crystal	symmetry	method	DMC correction to the cohesive energy [eV/atom]
Ca2BN2H	#62	diffusion Monte Carlo on cohesion (with LDA's fixed nodes, against r2SCAN)	-0.11
LiAlB4C4	#64	diffusion Monte Carlo on cohesion (with LDA's fixed nodes, against r2SCAN)	-0.06
SrP	#189	diffusion Monte Carlo on cohesion (with LDA's fixed nodes, against r2SCAN+rVV10)	-0.34
Be5CN2	R-3m	diffusion Monte Carlo on cohesion (with LDA's fixed nodes, against r2SCAN)	-0.28
CaF2	#225	diffusion Monte Carlo on cohesion (with LDA's fixed nodes, against r2SCAN)	-0.09
Be3B2C	#62	diffusion Monte Carlo on cohesion (with LDA's fixed nodes, against r2SCAN)	-0.32
alpha-Be3N2	-	diffusion Monte Carlo on cohesion (with LDA's fixed nodes, against r2SCAN+rVV10)	-0.34
BaSb2O6	P-31m	diffusion Monte Carlo on cohesion (with LDA's fixed nodes, against r2SCAN)	0.04